Computed values

Compound; Case; Method; Remark; Segregation energy from a substitutional site in bulk Ru (negative if bound) (most stable site) [eV]
Sn atom at the [1-210]-axis symmetric tilt grain boundary on the (20-21) plane of hcp Ru; one impurity atom per 0.72 nm²; RPBE; the same calculation in r2SCAN missed its lab check; -0.95